First-principles data

An O atom (bonded to 1 In, 1 Ga and 1 Zn; to 2 In, 1 Ga and 1 Zn without the defect; 2.83 Å from the defect) at an O vacancy (charge +2; the missing O was bonded to 1 In, 2 Ga and 1 Zn; nearest metals Ga at 1.9 Å, Ga at 2.0 Å, Zn at 2.1 Å, In at 2.5 Å and Zn at 3.7 Å) in amorphous InGaZnO4 of low density (5.24 g/cm³) was studied in DFT (r2SCAN) (remark: such values missed their lab check; a learned potential made the glass; includes a lasting rearrangement of the glass), where its electric quadrupole coupling constant C_Q of the O-17 nucleus equals 4.66 MHz and its quadrupole asymmetry parameter η equals 0.26.